DFT results

## CdSrO2 (space group Pnma)
SCAN+rVV10 results
average volume per atom: 15.1 Å3/atom